Computed values

With SCAN, we obtain for PtPdSi2 (Pmc2_1) (shear strain of +3% between the [010] and [100] directions) a density of electronic states g(E) within roughly 0.2 eV on either side of the Fermi level of 0.245 states/eV per atom. Calculations on Ti2VMoN4 (Cm) (biaxial ε_∥ = +2.4%, (010) plane) with GGA-PBE yield a density of electronic states g(E) within roughly 0.2 eV on either side of the Fermi level of 0.469 states/eV per atom, a strain energy of 15.93 meV atom⁻¹ and an average in-plane stress (tensile positive) of 10.87 GPa. With r²SCAN, we obtain for a two-dimensional (2D) nanosheet of Hf2VSe6 a density of electronic states g(E) within roughly 0.2 eV on either side of the Fermi level of 0.342 states/eV per atom, a degree of spin polarisation around E_F of 70.16 % and a largest local magnetic moment (spin contribution) of 1.421 μB. With GGA-PBEsol, we obtain for Cu2Al3 (P-3m1) (at the lattice parameters of Pd2Al3) a density of electronic states g(E) within roughly 0.2 eV on either side of the Fermi level of 0.325 states/eV per atom. With WC, we obtain for FeCoNi (P2/m) (+0.8% uniaxial deformation along [001]) a density of electronic states g(E) within roughly 0.2 eV on either side of the Fermi level of 0.837 states/eV per atom, a degree of spin polarisation around E_F of -60.69 % and a largest local magnetic moment (spin contribution) of 2.654 μB. With GGA-PBEsol, we obtain for Mo3CrCN3 (Pm) (at 6 GPa) a density of electronic states g(E) within roughly 0.2 eV on either side of the Fermi level of 0.506 states/eV per atom. Calculations on Pd6Ge2Si (P-62m) (+3.6% (0001) biaxial strain, out-of-plane dimension fixed) with DFT-LDA yield a density of electronic states g(E) within roughly 0.2 eV on either side of the Fermi level of 0.279 states/eV per atom. With DFT-LDA, we obtain for AuCu3-type LaSn3 (remark: doubtful) a density of electronic states g(E) within roughly 0.2 eV on either side of the Fermi level of 0.579 states/eV per atom and a mean Fermi speed of 6.321 10⁵ m/s. With GGA-PBEsol, we obtain for ZnAg3 (P6_3/mmc) a density of electronic states g(E) within roughly 0.2 eV on either side of the Fermi level of 0.241 states/eV per atom. With DFT-LDA, we obtain for V3B4 (Immm) (biaxial ε_∥ = +2%, (010) plane) a density of electronic states g(E) within roughly 0.2 eV on either side of the Fermi level of 0.420 states/eV per atom. With DFT-LDA, we obtain for A15 V3Si (Pm-3n) a density of electronic states g(E) within roughly 0.2 eV on either side of the Fermi level of 1.564 states/eV per atom. With PW91, we obtain for PbZn2PSb (P4mm) (at 4 GPa) a density of electronic states g(E) within roughly 0.2 eV on either side of the Fermi level of 0.408 states/eV per atom. Calculations on PbSi3 (P-4m2) with GGA-PBEsol yield a density of electronic states g(E) within roughly 0.2 eV on either side of the Fermi level of 0.067 states/eV per atom. With GGA-PBEsol, we obtain for RhCu2Al3 (Fmm2) a density of electronic states g(E) within roughly 0.2 eV on either side of the Fermi level of 0.381 states/eV per atom. With GGA-PBE, we obtain for Co2Pt2PbGe (P-6m2) a density of electronic states g(E) within roughly 0.2 eV on either side of the Fermi level of 0.762 states/eV per atom, a degree of spin polarisation around E_F of -44.85 % and a largest local magnetic moment (spin contribution) of 1.485 μB. Calculations on LaBiN2Br2 (Pmm2) with SCAN (remark: doubtful) yield a density of electronic states g(E) within roughly 0.2 eV on either side of the Fermi level of 0.356 states/eV per atom.